Calculated properties

formula & space group & theory & average of the 12 shortest interatomic distances from the Ru site [Å] \\
\hline
intermetallic Co5Ru2 & C2/m, #12 & DFT-PBEsol & 2.495 \\
Ru7Ni3 & C2/m & DFT-PBEsol & 2.608 \\